DFT results

At the RPBE on r²SCAN geometries level, Hf in solid solution in trinickel silicide in Pm-3m (rich limits set by the pure elements or spontaneous vacancies, ignoring other compounds) (remark: the same calculation in r2SCAN missed its lab check; this route is in doubt) shows an equilibrium activation energy of diffusion by Ni vacancies, from its most stable site (Ni-rich) of 3.85 eV and an equilibrium activation energy of diffusion by Ni vacancies, from its most stable site (Si-rich) of 1.40 eV. According to PBEsol on r²SCAN geometries, Cr in solid solution in dinickel silicide in Pnma (rich limits set by the pure elements or spontaneous vacancies, ignoring other compounds) (remark: the same calculation in r2SCAN missed its lab check) has an equilibrium activation energy of diffusion by Ni vacancies, from its most stable site (Ni-rich) of 3.14 eV and an equilibrium activation energy of diffusion by Ni vacancies, from its most stable site (Si-rich) of 1.65 eV. According to RPBE on r²SCAN geometries, dissolved Ir in NiSi in Pnma (rich limits set by the pure elements or spontaneous vacancies, ignoring other compounds) (remark: the same calculation in r2SCAN missed its lab check) has an equilibrium activation energy of diffusion by Ni vacancies, from its most stable site (Ni-rich) of 4.51 eV and an equilibrium activation energy of diffusion by Ni vacancies, from its most stable site (Si-rich) of 3.59 eV.